DFT results

We ran the Bethe-Salpeter equation for an X-ray absorption spectrum (on r2SCAN's bands) on trifluorosulfonium tetrafluoroborate ((SF3)(BF4)) in Pnma (element: S) and found that its Bethe–Salpeter S 1s photoabsorption cross section at the lowest-energy peak is 1.46 Mb.
We ran the Bethe-Salpeter equation for an X-ray absorption spectrum (on r2SCAN's bands) on SiS2F12 in R-3 and found that its Bethe–Salpeter S 1s photoabsorption cross section at the lowest-energy peak is 1.52 Mb.